Calculated properties

Calculations on the (103) surface of MgCu2Si2 (I4/mmm) with r2SCAN meta-GGA yield a work function of 4.58 eV. Calculations on the (210) surface of LaMgAl (Pnma) with r2SCAN meta-GGA yield a work function of 3.51 eV. Calculations on the (110) surface of B2 YIn (Pm-3m) with r2SCAN meta-GGA yield a work function of 3.67 eV. Calculations on the (110) surface of ZrPd2Cd (Fm-3m) with r2SCAN meta-GGA yield a work function of 4.13 eV. Calculations on a (10-11)-oriented hexagonal Ni2 Y1 surface (P6/mmm, no. 191) with r2SCAN meta-GGA yield a work function of 3.76 eV. With r2SCAN meta-GGA, we obtain for the (101) surface of D022 VAl3 (I4/mmm) a work function of 4.37 eV. Calculations on a (0001)-oriented rhombohedral Br1 H1 Y1 surface (R-3m, no. 166) with r2SCAN+rVV10 yield a work function of 3.30 eV. With r2SCAN meta-GGA, we obtain for a (111)-oriented cubic Ce1 Pt3 surface (Pm-3m, no. 221) a work function of 4.08 eV.